{"formula": "amorphous Al2O3 with 7.2 OH per nm²", "case": "intact adsorbed acetylacetone (enol), coverage 0.90 per nm²", "xc": "r²SCAN on r²SCAN+rVV10 geometries", "remark": "one small patch, and a learned potential made the glass; the surface is metastable, as it has a lower form", "vacuum level (VL) shift due to the adsorbate, referenced to the adsorbate-free surface [eV]": -0.78}
{"formula": "fluorinated monoclinic HfO2(-111), with 18.3 F per nm²", "case": "intact adsorbed pyridine, coverage 0.76 per nm²", "xc": "r²SCAN on r²SCAN+rVV10 geometries", "remark": "the surface is metastable, as it has a lower form; a bond of the surface opens", "vacuum level (VL) shift due to the adsorbate, referenced to the adsorbate-free surface [eV]": -1.06}
{"formula": "Cl-terminated Si(100)-(2×1) (one Cl per dimer atom)", "case": "reacted RuO4 (split into Ru (on Si) and 4 × O (on Si)), areal coverage of 0.85 per square nanometer", "xc": "r²SCAN on r²SCAN+rVV10 geometries", "remark": "other products may be lower", "vacuum level (VL) shift due to the adsorbate, referenced to the adsorbate-free surface [eV]": -0.38}
{"formula": "α-cristobalite SiO2(101) with 4.9 single silanols per nm²", "case": "adsorbed product of the step O-WF5* + BEt3 → O-WEtF4* + BEt2F (earlier: WF6 binds at O-H and loses F as HF), coverage 0.61 per nm²", "xc": "r²SCAN on r²SCAN+rVV10 geometries", "remark": "the product may have lower forms", "vacuum level (VL) shift due to the adsorbate, referenced to the adsorbate-free surface [eV]": 0.08}
{"formula": "Si0.5Ge0.5(100) with every Si–Ge dimer saturated by OH (on Si) and H (on Ge), adjacent dimers in a row oppositely oriented", "case": "reacted O2 (inserted into a surface Si-Si bond), areal coverage of 0.82 per square nanometer", "xc": "r²SCAN on r²SCAN+rVV10 geometries", "remark": "one random arrangement of the alloy; other products may be lower", "vacuum level (VL) shift due to the adsorbate, referenced to the adsorbate-free surface [eV]": 0.09}
{"formula": "(0001) face of beta-Si3N4 bearing 6.0 NH2 and 6.0 NH species per square nanometre", "case": "intact adsorbed ZnMe2, areal coverage of 0.67 per square nanometer", "xc": "r²SCAN on r²SCAN+rVV10 geometries", "vacuum level (VL) shift due to the adsorbate, referenced to the adsorbate-free surface [eV]": 0.73}
{"formula": "bare AlN (10-10) substrate", "case": "intact adsorbed CO, areal coverage of 1.08 per square nanometer", "xc": "r²SCAN on r²SCAN+rVV10 geometries", "vacuum level (VL) shift due to the adsorbate, referenced to the adsorbate-free surface [eV]": -0.11}
{"formula": "a-InGaZnO4 (6.9 OH/nm²)", "case": "intact adsorbed trisilylamine, areal coverage of 0.86 per square nanometer", "xc": "r²SCAN on r²SCAN+rVV10 geometries", "remark": "one small patch, and a learned potential made the glass; the surface is metastable, as it has a lower form; at best metastable, as a reacted form is lower", "vacuum level (VL) shift due to the adsorbate, referenced to the adsorbate-free surface [eV]": 0.13}
{"formula": "bare, unpassivated (-111) surface of the monoclinic polymorph of ZrO2", "case": "reacted hexafluorobutadiene (split into C4F4 (on O and Zr) and 2 × F (on Zr)), areal coverage of 0.75 per square nanometer", "xc": "r²SCAN on r²SCAN+rVV10 geometries", "remark": "other products may be lower", "vacuum level (VL) shift due to the adsorbate, referenced to the adsorbate-free surface [eV]": 0.53}